Simulation summary

When the gas-phase dissociative ionization e⁻ + isoprene → CH2CHC(CH2)2⁺ (rearranged) + H + 2 e⁻ (parent molecule: 2-methyl-1,3-butadiene) is calculated with r2SCAN-D4//ωB97X-D3(BJ), the thermochemical threshold energy at 0 K is 11.59 eV.

We ran r2SCAN+rVV10 on the etch step (*Si)3Si(NH2) + H2O(g) → (*Si)2Si(NH2)(OH) + *SiH (H2O breaking the Si-Si back bond) on Si(111), with one H on each top Si atom (1.15 nm² cell) (remark: its k-points omit Γ, so the gap may be too wide) and found that its highest occupied level of the slab (before the step, relative to vacuum) is -4.80 eV and its lowest unoccupied level of the slab (before the step, relative to vacuum) is -3.37 eV.

When hydrogen interstitial (H_i) in a-In-Ga-Zn-O with In:Ga:Zn = 4:2:3 (sample #3, 168 atoms) is calculated with HSE06 + transition-state theory with r2SCAN prefactors (remark: a learned potential made the glass; the activation energy is too high, to judge by measurements; corrected for the glass's own relaxation), the log10 of the defect's diffusivity in cm²/s (at 100 °C, Fermi level at the conduction band minimum, with trapping at charge -1) is -18.6, the log10 of the defect's diffusivity in cm²/s (at 200 °C, Fermi level at the conduction band minimum, with trapping at charge -1) is -14.8, the log10 of the defect's diffusivity in cm²/s (at 300 °C, Fermi level at the conduction band minimum, with trapping at charge -1) is -12.4 and the log10 of the defect's diffusivity in cm²/s (at 400 °C, Fermi level at the conduction band minimum, with trapping at charge -1) is -10.7.

We ran HSE06 on r2SCAN geometries on a Ga atom (bonded to 4 O; 3.15 Å from the defect) at interstitial H (charge +1; as a hydroxyl; nearest metals Ga at 2.4 Å, Ga at 2.5 Å, In at 2.6 Å, In at 2.9 Å and In at 3.1 Å) in amorphous indium-gallium oxide (1:2 In:Ga) (remark: such values missed their lab check; a learned potential made the glass) and found that its quadrupole coupling C_Q of ⁷¹Ga is 21.5 MHz.